We ran RPBE on r2SCAN geometries on Zn on Ti's site at the I2 stacking fault on (0001) in Ti (P63/mmc) (remark: not checked against measurements) and found that its segregation energy (on the site nearest the fault plane, negative if bound) is -0.180 eV.
We ran rev-vdW-DF2 on Ti in place of one Al atom in the top plane of the Al-terminated NiAl(100) surface (remark: this method missed its lab check on pure metals) and found that its segregation energy (from the like site 5.7 Å deep, negative if this site is favored) is -0.12 eV.
When In in place of one N atom 0.8 Å below the N-terminated ε-TaN(10-11) surface (In relaxes off the site) is calculated with BEEF-vdW on rescaled rev-vdW-DF2 geometries (remark: the same calculation in rev-vdW-DF2 missed its lab check on pure metals; reference state: metastable, as a structure with a displaced host atom lies over 1 eV lower), the segregation energy (from the like site 4.8 Å deep, negative if this site is favored) is -9.28 eV.
When a single cobalt atom substituted into the ruthenium lattice 0.3 Å beneath the (10-11) face is calculated with BEEF-vdW on rescaled rev-vdW-DF2 geometries (remark: the same calculation in rev-vdW-DF2 missed its lab check on pure metals; reference state: a lower magnetic state may have been missed), the segregation energy (from the like site 4.4 Å deep, negative if this site is favored) is -0.32 eV.